Calculated properties

1. Mn<sub>2</sub>PdRhTe<sub>2</sub> (#115): r²SCAN enthalpy of formation -0.47 eV/atom
2. CuSeS (#198): r2SCAN+rVV10 redness minus yellowness (a* − b*) 9.0